crystal & symmetry & method & result \\
\hline
MgIn5 & P-6m2, No. 187 & DFT (r2SCAN) & Re εr at 633 nm wavelength -43; imaginary part of the dielectric constant at a wavelength of 633 nm 13 \\
Mg8Ru & I4/mmm, No. 139 & DFT (r2SCAN) & shear modulus G 33.4 GPa; E 81.3 GPa; Poisson's ratio ν 0.22; D_calc 2.70 g cm⁻³; bulk modulus B 46.7 GPa; universal elastic anisotropy (AU) 2.3 \\